* Ir₃PtSn₄(101̄1) (R3, No. 146): BEEF-vdW, on RPBE's structures E_ads(H) from BEEF-vdW -0.37 eV, E_ads(S) from BEEF-vdW -0.85 eV, hydrogen adsorption energy minus sulfur adsorption energy with the BEEF-vdW functional 0.48 eV